Simulation summary

cubic LiMgSb (space group F-43m) by HSE06+D3 => volume 22.6 Å³/atom
cubic BiCs₃F₆ (space group Fm-3m) by DFT (r2SCAN) => volume 25.7 Å³/atom
monoclinic La₂LiNbO₆ (space group P2₁/c) by DFT (r2SCAN) => density 6.10 g/cm³, energy above competing phases 5 meV/atom, cohesive energy 6.60 eV/atom
rhombohedral N₂NaTa (space group R-3m) by r2SCAN+rVV10 => bulk modulus 151 GPa
NaCl-type AsPa by PBEsol, fully quasi-harmonic => mean linear thermal expansion at 300 K in the full quasi-harmonic approximation by PBEsol 6.4 10⁻⁶/K
Rb2SnF6 (space group P-3m1) by DFT (r2SCAN) (remark: without LO-TO splitting) => top optical phonon 564 cm-1
rhombohedral CdLi₂P₂Zn (space group R3m) by DFT (r2SCAN) => net moment 0.00 μB/atom
rhombohedral InO₂Rb (space group R-3m) by hybrid DFT (HSE06) => energy of formation -1.51 eV/atom